HSE06 predicts that Si on Ge's site next to interstitial F in diamond-cubic Ge (space group Fd-3m) (at the measured lattice, charge +1, C1 symmetry, local vibrational mode: the highest of 4, shared by the defect's Si and F) has a harmonic frequency calculated in the 64-atom host supercell with one k-point of 652 cm⁻¹.
r²SCAN+rVV10 predicts that the band of the symmetric C-H stretch of CH3 bonded to Ge (one mode per cell) at the reacting site before the step CH3* + H* → CH4(g) (at two bonded surface atoms (Ge-CH3 and Ge-H)) on otherwise H-passivated (110) surface of Si (1.3 nm² cell) has a harmonic frequency of 3035 cm⁻¹, an anharmonic wavenumber ν̃_anh (Morse approximation) of 2908 cm⁻¹ and a harmonic frequency ω of the deuterated analog (D for H) of 2175 cm⁻¹.
PBEsol predicts that the band of the bend of OH bonded to Ga and Mo (the higher in wavenumber of 2 such; one mode per cell) at the reacting site after the step O-H* + MoO2Cl2 → O-MoO2Cl* + HCl on a-InGaZnO4 with 6.9 surface OH sites per nm² (1.2 nm² cell) (remark: such values missed their lab check in r2SCAN+rVV10; one small patch, and a learned potential made the glass; the product may have lower forms) has a harmonic frequency of 856 cm⁻¹.
r²SCAN+rVV10 predicts that the band of the O-H stretch of weakly hydrogen-bonded OH bonded to Si (6 modes per cell) at the reacting site after the step O-H* + MoO2Cl2 → O-MoO2Cl* + HCl on 4H-SiC(0001), with one OH on each top Si atom (1.0 nm² cell) (remark: an idealized termination; the product may have lower forms) has an intensity-weighted mean harmonic frequency of 3701 cm⁻¹ and a harmonic frequency ω of the deuterated analog (D for H) of 2694 cm⁻¹.
rev-vdW-DF2 predicts that the band of the O-H stretch of hydrogen-bonded OH bonded to two Hf (one mode per cell) at the reacting site before the step O-H* + Ru(EtCp)(dmpd) → O-Ru(EtCp)* + Hdmpd (dmpd = 2,4-dimethylpentadienyl) on OH-covered monoclinic HfO2(-111) (2.3 terminal OH nm⁻², 2.3 bridging OH nm⁻²) (1.3 nm² cell) (remark: such values missed their lab check in r2SCAN+rVV10) has a harmonic frequency of 2950 cm⁻¹.
r²SCAN+rVV10 gives the band of the C-C stretch of CH3 bonded to C (mixed with the rock of CH3 bonded to C; N-C stretch of CH3 bonded to N; the higher in wavenumber of 2 such; one mode per cell) at the reacting site after the step (O)2Hf(NEtMe)2* + H2O → (O)2Hf(NEtMe)(OH)* + HNEtMe (earlier: Hf(NEtMe)4 binds at O-H and loses NEtMe as HNEtMe, then the grafted group loses NEtMe as HNEtMe to another O-H) on a-SiO2 with 4.1 surface OH sites per nm² (1.5 nm² cell) (remark: such values missed their lab check in r2SCAN+rVV10; one small patch, and a learned potential made the glass; the product may have lower forms) a harmonic frequency of 1075 cm⁻¹.
PBEsol at r²SCAN's lattice gives B on C's site next to interstitial C in C (space group Fd-3m) (charge 0, C1 but nearly Cs symmetry, local vibrational mode: the 2nd highest of 2, mainly a stretch of C-C) a harmonic vibrational frequency of 1506 cm⁻¹.
r²SCAN predicts that substitutional aluminum on the gallium site next to substitutional silicon on the gallium site in β-Ga2O3 (space group C2/m) (charge +1, at a 6-fold site of Ga and a 4-fold site of Ga, Cs symmetry, local vibrational mode: the 3rd highest of 4) (remark: its lab check passed, but had no case like this) has a harmonic vibrational frequency of 858 cm⁻¹ and an ω_harm (defect ²⁸Si → ³⁰Si) of 849 cm⁻¹.